When the etch step (*O)3SiBr + HCl(g) → (*O)3SiCl + HBr(g) (HCl replacing Br) on OH-terminated SiO2(101) (α-cristobalite, single silanols, 4.9 OH nm⁻²) (lateral cell size: 1.63 nm²) is calculated with r2SCAN+rVV10 (remark: charges from the smooth valence density), the atoms-in-molecules charge on the reacting silicon atom in the transition structure is 3.05 e, the atoms-in-molecules charge on the reacting bromine atom in the transition structure is -0.43 e, the atoms-in-molecules charge on the reacting chlorine atom in the transition structure is -0.54 e and the atoms-in-molecules charge on the reacting hydrogen atom in the transition structure is 0.35 e. When substitutional Br at a site 2.3 Å below the Ru(10-11) surface is calculated with RPBE on rescaled rev-vdW-DF2 geometries (remark: the same calculation in rev-vdW-DF2 missed its lab check on pure metals; metastable, as the impurity lies over 1 eV lower away from the site), the energy to replace one ruthenium atom with bromine, referred to gaseous HBr less half a molecule of H2 and to solid ruthenium is 4.94 eV and the segregation energy relative to the equivalent site 4.4 Å below the surface (negative if this site is favored) is 0.20 eV. When a single Si adatom on bare Si(100), with buckled dimers (p(2×2)) is calculated with HSE06//r2SCAN+rVV10 (remark: the same calculation in r2SCAN+rVV10 missed its lab check on barriers; probably depends on the cell's size), the minimum activation energy for surface diffusion by hopping is 0.768 eV and the surface migration energy by the hopping mechanism, second easiest direction is 1.288 eV. When an O atom (bonded to 2 Ga and 1 Zn; 2.81 Å from the defect) at an O vacancy holding one H (charge -1; as H on metal; the missing O was bonded to 2 In and 1 Zn; nearest metals In at 1.6 Å, In at 1.8 Å, Zn at 2.2 Å, Zn at 2.6 Å and In at 3.4 Å) in low-density amorphous structure of InGaZnO4 at 5.24 grams per cubic centimetre is calculated with HSE06 on r2SCAN geometries (remark: such values missed their lab check; a learned potential made the glass; metals trap two of the electrons, and in HSE06 such forms are almost never as stable as charge +1; the sign means little, as η is near 1), the C_Q (e²qQ/h) of ¹⁷O is 4.47 MHz. When a vacuum-separated HfO2 (110) slab containing 5 cation planes and constructed from the tetragonal structure (space group P42/nmc) (Miller indices referred to a 3.6 × 3.6 × 5.2 Å cell, clean surface, symmetry-constrained) is calculated with HSE06 on r2SCAN+rVV10 geometries (remark: not checked against measurements; keeps its phase only while its symmetry is held; the k-mesh can miss a band edge), the E_vac − E_VBM averaged over both surfaces is 8.20 eV, the EA (average of both surfaces) is 3.18 eV and the computed bandgap (counting any surface states) is 5.02 eV. When the gas-phase reaction [Ba(OH)2]2 → 2 Ba(OH)2 is calculated with a collision-limit estimate on ωB97M-V//PBE0-D3(BJ) (remark: not checked against measurements), the log10(k∞,max/s⁻¹) at 200 °C is -6.3, the log10(k∞,max/s⁻¹) at 300 °C is -2.2 and the log10(k∞,max/s⁻¹) at 400 °C is 0.7. We ran transition-state theory on optB88-vdW//r2SCAN+rVV10 on the reaction Mo(PhEt)2 → Mo(PhEt)* + PhEt* (Mo(PhEt)2 = bis(ethylbenzene)molybdenum) at a full inhibitor layer of aniline (bound by aniline → C6H6N* + ½ H2; 2.6 per nm²) on clean molybdenum (110) surface (1.54 nm² supercell, gas pressure 10 Pa) (remark: not checked against measurements; a structure isn't fully relaxed; from a constrained structure, not a true saddle; its electronic state is in doubt; the final products' energy is unknown; the inhibitors move aside, over an unknown barrier; with estimated vibrations) and found that its common logarithm of the net per-site reaction rate in s⁻¹ at 150 °C, competition from other reactions ignored is -60.5, its common logarithm of the net per-site reaction rate in s⁻¹ at 250 °C, competition from other reactions ignored is -49.1 and its common logarithm of the net per-site reaction rate in s⁻¹ at 350 °C, competition from other reactions ignored is -41.4. When the reaction [CH3O3S]* + MoCl5 → Cl* + [CH3O3S]MoCl4 at a full inhibitor layer of methanesulfonic acid (bound by MeSO3H + OH* → CH3SO3* + H2O; 3.6 per nm²), less one molecule per cell, on amorphous Al2O3 surface bearing 7.2 OH groups per nm² (1.11 nm² supercell, gas pressure 10 Pa) is calculated with transition-state theory on r2SCAN+rVV10 (remark: not checked against measurements; from a constrained structure, not a true saddle; one patch of a glass that a learned potential made; the slab has a lower form; with estimated vibrations), the log10 of the prefactor of the reaction from the adsorbed state in s⁻¹ at 400 °C is 13.2 and the log10 of the rate constant from the adsorbed state in s⁻¹ at 400 °C is 5.4. When the gas-phase reaction AsCl2(OiPr) → AsCl2 + OiPr is calculated with a collision-limit estimate on PBE0-D3(BJ) (remark: not checked against measurements), the log10(k∞,max/s⁻¹) at 200 °C is -13.5, the log10(k∞,max/s⁻¹) at 300 °C is -7.6 and the log10(k∞,max/s⁻¹) at 400 °C is -3.5. We ran DFT-HSE06 on Li adatom on freestanding monolayer 1T-SnS2 (remark: depends on the cell's size; such values missed their lab check) and found that its acceptor ionization energy (0/-1) is 2.57 eV, its Ec − ε(0/-1) is -0.05 eV and its CTL (0/-1) w.r.t. vacuum is -4.87 eV.